[PBE] SSe3V2 in P3m1, (0001) in-plane biaxial strain of +2%: net magnetic moment μ = 0.28 μB/atom
[PET-OMAD-S (machine-learned potential)] luzonite-type As4GaIn3 in P-43m: lowest optical-branch frequency at the BZ center (negative for an imaginary mode) = 49.15 cm^-1
[r2SCAN+D3(BJ)] BiSbSe2Te in P2/m: conduction-band effective mass = 0.14 m0
[PBEsol] KLaTi2O6 in P4/mmm, +1.2% biaxial strain in the (001) plane: unit-cell parameter a = 3.933 Å, cell length c = 7.743 Å, calculated density = 5.126 g/cm^3, mean nearest-neighbour distance = 2.100 Å, d_min(K–first shell) = 2.781 Å, longest K–X distance (X = first-shell neighbor) = 2.882 Å
[PBE] MgO2Pt in R-3m, same cell size and shape as MgNiO2: DOS within ~0.2 eV of E_F = 0.973 states/eV per atom, mean Fermi velocity ⟨v_F⟩ = 2.021 10⁵ m/s
[SevenNet-0 (machine-learned potential)] As3Ga5InSb3 in Cm: Voigt–Reuss–Hill shear modulus = 18.20 GPa, E_VRH = 48.04 GPa, polycrystalline Poisson's ratio ν (Hill average) = 0.320, Vickers hardness H_V from an empirical formula = 2.748 GPa, polycrystalline longitudinal elastic wave velocity v_l = 3.615 km s⁻¹, transverse wave speed c_T in a polycrystalline solid = 1.860 km s⁻¹
[PBEsol] Cu5Na3O4 in Cm, same cell size and shape as In3Cu5O4: mean nearest-neighbour distance = 1.980 Å, d_avg (Na site to first-shell neighbours) = 2.393 Å
[PBE] Co5NiPd2 in P3m1, (0001) in-plane biaxial strain of -3%: computed band-gap energy = 0.00 eV